Relaxed structures from a DFT study of MoI4 adsorbed on Si-terminated Mo3Si(110) precovered with 8.9 Si per nm²

They can include metastable forms and reference structures, such as a clean host or a free molecule. Learned potentials proposed many of the starting structures, and made any amorphous part.

A slab (I4Mo49Si36), relaxed in rev-vdW-DF2 with the first 32 atoms held:
89
Lattice="11.9807 0 0 -3.9936 11.2955 0 0 0 25" pbc="T T F"
Si 5.99 0 6
Si 9.984 1.412 6
Si 1.997 2.824 6
Si 5.99 4.236 6
Si -1.997 5.648 6
Si 1.997 7.06 6
Si 5.99 8.472 6
Si -1.997 9.884 6
Mo 0.499 0.706 6.865
Mo 3.494 0.706 6.865
Mo -0.499 3.53 6.865
Mo 8.486 3.53 6.865
Mo 4.493 6.354 6.865
Mo 7.488 6.354 6.865
Mo 0.499 9.178 6.865
Mo 3.494 9.178 6.865
Mo 7.987 0.706 7.729
Mo 5.99 2.118 7.729
Mo 3.994 3.53 7.729
Mo 1.997 4.942 7.729
Mo 0 6.354 7.729
Mo -1.997 7.766 7.729
Mo 7.987 9.178 7.729
Mo 5.99 10.589 7.729
Mo 1.498 2.118 8.594
Mo 10.483 2.118 8.594
Mo 6.489 4.942 8.594
Mo 9.485 4.942 8.594
Mo 2.496 7.766 8.594
Mo 5.491 7.766 8.594
Mo -1.498 10.589 8.594
Mo 1.498 10.589 8.594
Si 0.003 0.009 9.443
Si 4 1.422 9.432
Si 7.976 2.826 9.437
Si 0.01 8.473 9.423
Si 3.989 9.879 9.441
Si 0.006 4.221 9.452
Si 3.984 5.64 9.47
Si 7.975 7.059 9.451
Mo 9.464 0.663 10.32
Mo 6.519 0.757 10.307
Mo 5.44 3.484 10.32
Mo 1.481 6.296 10.314
Mo -1.464 6.4 10.286
Mo -2.543 9.146 10.313
Mo 6.52 9.22 10.309
Mo 2.522 3.586 10.358
Mo 2.027 0.738 11.071
Mo 9.96 3.524 11.114
Mo 7.975 4.952 11.145
Mo 5.965 6.336 11.149
Mo -0.01 10.59 11.1
Mo -0.002 2.12 11.174
Mo 3.998 7.759 11.157
Mo 1.994 9.179 11.168
Mo 4.424 2.003 12.109
Mo 7.597 2.192 12.11
Mo 0.356 4.839 12.103
Mo 8.423 7.672 12.128
Mo -0.417 7.868 12.059
Mo 4.443 10.465 12.09
Mo 7.541 10.734 12.113
Mo 3.512 5.02 12.304
Si 6.093 0.112 12.741
Si -1.971 5.755 12.714
Si -2.053 9.776 12.734
Si 9.964 1.368 12.795
Si 2.007 2.897 12.829
Si 5.907 4.069 12.753
Si 1.892 6.915 12.775
Si 6.13 8.624 12.785
Si 3.623 0.125 13.632
Si 1.047 0.678 13.58
Si 4.825 6.751 13.64
Si -0.938 3.417 13.676
Si 8.601 3.91 13.661
Si 7.222 6.019 13.664
Si 3.322 8.802 13.659
Si 0.881 9.361 13.654
Si 8.034 0.785 14.288
Si -0.019 6.326 14.31
Si -2.049 7.737 14.292
Si 6.06 10.623 14.344
Mo 2.661 1.838 15.075
I 3.329 4.603 15.219
I 5.121 1.513 16.235
I 0.2 2.669 16.164
I -2.066 10.726 16.411

A slab (I4Mo49Si36), relaxed in rev-vdW-DF2 with the first 32 atoms held:
89
Lattice="11.9807 0 0 -3.9936 11.2955 0 0 0 25" pbc="T T F"
Si 5.99 0 6
Si 9.984 1.412 6
Si 1.997 2.824 6
Si 5.99 4.236 6
Si -1.997 5.648 6
Si 1.997 7.06 6
Si 5.99 8.472 6
Si -1.997 9.884 6
Mo 0.499 0.706 6.865
Mo 3.494 0.706 6.865
Mo -0.499 3.53 6.865
Mo 8.486 3.53 6.865
Mo 4.493 6.354 6.865
Mo 7.488 6.354 6.865
Mo 0.499 9.178 6.865
Mo 3.494 9.178 6.865
Mo 7.987 0.706 7.729
Mo 5.99 2.118 7.729
Mo 3.994 3.53 7.729
Mo 1.997 4.942 7.729
Mo 0 6.354 7.729
Mo -1.997 7.766 7.729
Mo 7.987 9.178 7.729
Mo 5.99 10.589 7.729
Mo 1.498 2.118 8.594
Mo 10.483 2.118 8.594
Mo 6.489 4.942 8.594
Mo 9.485 4.942 8.594
Mo 2.496 7.766 8.594
Mo 5.491 7.766 8.594
Mo -1.498 10.589 8.594
Mo 1.498 10.589 8.594
Si 3.993 1.408 9.449
Si 4.001 5.638 9.423
Si 7.987 7.065 9.44
Si 0.005 8.482 9.438
Si 3.98 9.888 9.428
Si 0.009 0.004 9.453
Si 7.988 2.832 9.454
Si 0.002 4.24 9.457
Mo 9.448 0.672 10.313
Mo 6.494 0.778 10.321
Mo 5.458 3.438 10.318
Mo 2.542 3.56 10.283
Mo 1.463 6.327 10.33
Mo -1.475 6.406 10.319
Mo -2.523 9.147 10.332
Mo 6.54 9.241 10.302
Mo 2.003 0.739 11.133
Mo 5.99 6.344 11.113
Mo 4.002 7.754 11.08
Mo -0.018 10.633 11.122
Mo -0.012 2.107 11.159
Mo 9.994 3.543 11.155
Mo 8.004 4.965 11.155
Mo 1.994 9.17 11.157
Mo 3.528 5.045 12.014
Mo 4.395 10.425 12.045
Mo 0.385 4.876 12.124
Mo 8.474 7.653 12.147
Mo -0.372 7.869 12.097
Mo 7.632 2.189 12.165
Mo 7.465 10.713 12.201
Mo 4.442 2.103 12.368
Si 6.068 0.035 12.707
Si 2.032 3.002 12.707
Si 5.962 4.153 12.69
Si 6.092 8.53 12.717
Si 9.938 1.385 12.782
Si -1.944 5.705 12.803
Si 1.978 6.957 12.81
Si -2.123 9.784 12.8
Si 4.75 6.512 13.634
Si 3.615 8.665 13.608
Si 0.453 9.641 13.573
Si 3.075 0.394 13.7
Si 0.779 0.978 13.684
Si -0.504 3.116 13.71
Si 8.47 3.978 13.712
Si 7.167 6.126 13.668
Si 7.825 0.735 14.262
Si 0.024 6.296 14.31
Si -2.013 7.7 14.348
Si 5.89 10.719 14.328
Mo 5.265 0.288 15.037
I 4.263 2.849 15.196
I 2.575 9.256 16.031
I 7.299 1.594 16.82
I -0.589 10.815 16.994

A slab (I4Mo49Si36), relaxed in rev-vdW-DF2 with the first 32 atoms held:
89
Lattice="11.9807 0 0 -3.9936 11.2955 0 0 0 25" pbc="T T F"
Si 5.99 0 6
Si 9.984 1.412 6
Si 1.997 2.824 6
Si 5.99 4.236 6
Si -1.997 5.648 6
Si 1.997 7.06 6
Si 5.99 8.472 6
Si -1.997 9.884 6
Mo 0.499 0.706 6.865
Mo 3.494 0.706 6.865
Mo -0.499 3.53 6.865
Mo 8.486 3.53 6.865
Mo 4.493 6.354 6.865
Mo 7.488 6.354 6.865
Mo 0.499 9.178 6.865
Mo 3.494 9.178 6.865
Mo 7.987 0.706 7.729
Mo 5.99 2.118 7.729
Mo 3.994 3.53 7.729
Mo 1.997 4.942 7.729
Mo 0 6.354 7.729
Mo -1.997 7.766 7.729
Mo 7.987 9.178 7.729
Mo 5.99 10.589 7.729
Mo 1.498 2.118 8.594
Mo 10.483 2.118 8.594
Mo 6.489 4.942 8.594
Mo 9.485 4.942 8.594
Mo 2.496 7.766 8.594
Mo 5.491 7.766 8.594
Mo -1.498 10.589 8.594
Mo 1.498 10.589 8.594
Si 7.981 2.816 9.45
Si -0.003 4.233 9.441
Si 4.007 5.647 9.431
Si 7.973 7.059 9.445
Si 0.002 8.489 9.43
Si 3.981 9.893 9.427
Si 4.009 1.41 9.463
Si 7.983 11.29 9.455
Mo 9.436 0.664 10.308
Mo 5.468 3.462 10.34
Mo 2.543 3.57 10.28
Mo 1.469 6.319 10.286
Mo -1.478 6.402 10.295
Mo -2.532 9.132 10.309
Mo 6.516 9.205 10.341
Mo 6.52 0.775 10.357
Mo 2.006 0.729 11.131
Mo 0.009 2.131 11.138
Mo 7.974 4.928 11.094
Mo 5.962 6.34 11.137
Mo 3.997 7.784 11.11
Mo 9.977 3.541 11.152
Mo 1.99 9.179 11.162
Mo -0.014 10.606 11.159
Mo 3.555 5.075 12.025
Mo 0.438 4.879 12.084
Mo 8.405 7.64 12.119
Mo -0.438 7.898 12.054
Mo 4.42 10.441 12.099
Mo 7.56 10.68 12.121
Mo 7.645 2.236 12.244
Mo 4.436 2.049 12.272
Si 10.04 1.326 12.713
Si 2.091 3.002 12.722
Si -1.901 5.739 12.747
Si 1.916 6.937 12.745
Si 6.063 0.127 12.767
Si 5.899 4.218 12.779
Si 6.03 8.495 12.842
Si -2.126 9.74 12.777
Si 3.221 0.261 13.644
Si 0.826 1.005 13.645
Si 7.492 5.932 13.587
Si -0.459 3.149 13.678
Si 9.114 3.738 13.732
Si 4.383 6.723 13.701
Si 3.193 8.859 13.651
Si 0.762 9.497 13.659
Si 8.21 0.714 14.174
Si 0.032 6.339 14.306
Si -2.003 7.798 14.333
Si 6.175 10.558 14.314
Mo 7.054 3.975 15.002
I 4.643 2.471 15.164
I 5.276 5.922 16.248
I 7.914 1.547 16.588
I 8.881 5.264 16.692

A slab (I4Mo49Si36), relaxed in rev-vdW-DF2 with the first 32 atoms held:
89
Lattice="11.9807 0 0 -3.9936 11.2955 0 0 0 25" pbc="T T F"
Si 5.99 0 6
Si 9.984 1.412 6
Si 1.997 2.824 6
Si 5.99 4.236 6
Si -1.997 5.648 6
Si 1.997 7.06 6
Si 5.99 8.472 6
Si -1.997 9.884 6
Mo 0.499 0.706 6.865
Mo 3.494 0.706 6.865
Mo -0.499 3.53 6.865
Mo 8.486 3.53 6.865
Mo 4.493 6.354 6.865
Mo 7.488 6.354 6.865
Mo 0.499 9.178 6.865
Mo 3.494 9.178 6.865
Mo 7.987 0.706 7.729
Mo 5.99 2.118 7.729
Mo 3.994 3.53 7.729
Mo 1.997 4.942 7.729
Mo 0 6.354 7.729
Mo -1.997 7.766 7.729
Mo 7.987 9.178 7.729
Mo 5.99 10.589 7.729
Mo 1.498 2.118 8.594
Mo 10.483 2.118 8.594
Mo 6.489 4.942 8.594
Mo 9.485 4.942 8.594
Mo 2.496 7.766 8.594
Mo 5.491 7.766 8.594
Mo -1.498 10.589 8.594
Mo 1.498 10.589 8.594
Si 0.003 0.002 9.433
Si 4.009 1.417 9.429
Si 3.993 5.649 9.437
Si 7.979 7.058 9.45
Si 0.006 8.488 9.446
Si 7.993 2.819 9.45
Si 0.001 4.25 9.45
Si 3.987 9.879 9.455
Mo 9.454 0.65 10.314
Mo 6.525 0.729 10.349
Mo 5.477 3.47 10.305
Mo 2.527 3.587 10.284
Mo 1.454 6.34 10.339
Mo -1.492 6.402 10.311
Mo -2.533 9.121 10.313
Mo 6.534 9.21 10.316
Mo 2.017 0.748 11.077
Mo 0.024 2.138 11.139
Mo 9.992 3.536 11.147
Mo 5.985 6.338 11.139
Mo 4.001 7.748 11.128
Mo 0.009 10.636 11.099
Mo 7.984 4.949 11.152
Mo 2.012 9.196 11.201
Mo 4.474 2.055 12.093
Mo 7.656 2.16 12.137
Mo 0.361 4.897 12.135
Mo 3.522 5.022 12.056
Mo -0.417 7.876 12.096
Mo 4.391 10.428 12.147
Mo 7.524 10.742 12.095
Mo 8.475 7.666 12.26
Si 10.043 1.405 12.731
Si 2.086 2.982 12.727
Si -2.092 9.858 12.678
Si 5.906 4.082 12.757
Si -1.987 5.657 12.77
Si 1.945 6.954 12.83
Si 6.11 8.587 12.78
Si 6.039 0.126 12.91
Si 0.53 9.588 13.491
Si 3.134 0.552 13.601
Si 0.8 0.953 13.64
Si -0.417 3.099 13.72
Si 8.413 3.977 13.695
Si 7.107 6.103 13.672
Si 4.721 6.507 13.659
Si 3.565 8.634 13.662
Si 8.218 0.742 14.151
Si -1.918 7.709 14.248
Si -0.02 6.254 14.331
Si 6.194 10.662 14.338
Mo 0.818 11.236 15.289
I -1.409 9.626 16.215
I 6.982 1.49 16.295
I 2.342 9.133 16.264
I 3.416 1.955 16.58

A slab (I4Mo49Si36, net moment 0.3 μB), relaxed in rev-vdW-DF2 with the first 32 atoms held:
89
Lattice="11.9807 0 0 -3.9936 11.2955 0 0 0 25" pbc="T T F"
Si 5.99 0 6
Si 9.984 1.412 6
Si 1.997 2.824 6
Si 5.99 4.236 6
Si -1.997 5.648 6
Si 1.997 7.06 6
Si 5.99 8.472 6
Si -1.997 9.884 6
Mo 0.499 0.706 6.865
Mo 3.494 0.706 6.865
Mo -0.499 3.53 6.865
Mo 8.486 3.53 6.865
Mo 4.493 6.354 6.865
Mo 7.488 6.354 6.865
Mo 0.499 9.178 6.865
Mo 3.494 9.178 6.865
Mo 7.987 0.706 7.729
Mo 5.99 2.118 7.729
Mo 3.994 3.53 7.729
Mo 1.997 4.942 7.729
Mo 0 6.354 7.729
Mo -1.997 7.766 7.729
Mo 7.987 9.178 7.729
Mo 5.99 10.589 7.729
Mo 1.498 2.118 8.594
Mo 10.483 2.118 8.594
Mo 6.489 4.942 8.594
Mo 9.485 4.942 8.594
Mo 2.496 7.766 8.594
Mo 5.491 7.766 8.594
Mo -1.498 10.589 8.594
Mo 1.498 10.589 8.594
Si 0.002 0.009 9.436
Si 3.991 5.649 9.436
Si 7.98 7.065 9.435
Si 0.008 8.483 9.434
Si 3.989 9.891 9.439
Si 4.009 1.404 9.45
Si 7.982 2.817 9.46
Si 0.001 4.238 9.452
Mo 9.441 0.681 10.322
Mo 5.466 3.442 10.318
Mo 2.539 3.577 10.291
Mo 1.446 6.319 10.321
Mo -1.482 6.382 10.298
Mo -2.526 9.141 10.305
Mo 6.521 9.231 10.307
Mo 6.505 0.757 10.369
Mo 2.023 0.76 11.089
Mo 0.024 2.149 11.137
Mo 7.98 4.937 11.144
Mo 5.972 6.338 11.12
Mo 4.003 7.768 11.134
Mo 2.007 9.204 11.142
Mo -0.015 10.618 11.137
Mo 9.989 3.535 11.161
Mo 3.53 5.033 12.046
Mo 8.41 7.634 12.091
Mo -0.456 7.868 12.054
Mo 4.418 10.461 12.109
Mo 7.569 10.738 12.077
Mo 7.653 2.142 12.245
Mo 0.361 4.932 12.224
Mo 4.444 2.07 12.265
Si 2.058 3.007 12.732
Si 5.915 4.146 12.712
Si 1.965 6.971 12.741
Si 10.078 1.399 12.757
Si 9.954 5.686 12.775
Si 6.105 8.59 12.771
Si -2.117 9.746 12.757
Si 6.02 0.085 12.896
Si 0.825 9.302 13.531
Si 3.261 0.223 13.636
Si 0.947 0.912 13.632
Si 7.084 6.17 13.644
Si 3.406 8.739 13.641
Si 8.345 4.039 13.73
Si 4.685 6.569 13.652
Si -0.338 3.041 13.751
Si 8.274 0.656 14.201
Si -0.155 6.482 14.263
Si -2.206 7.721 14.296
Si 6.255 10.584 14.289
I 4.646 2.315 15.275
Mo 0.846 10.719 15.447
I 1.076 8.084 16.449
I 3.3 11.25 16.597
I -1.501 10.758 16.803
